Calculated properties

Al_Si near the interface of SiO₂ with the polar (0001) and (000-1) faces of 4H-SiC, 5.9 Å into the 4H-SiC from interface 1, the Si face, (0001), of 4H-SiC against SiO2
functional: HISS
remark: one site in one model; the same calculation in HSE06 missed its lab check
0/-1 CTL referenced to the 4H-SiC VBM: 0.77 eV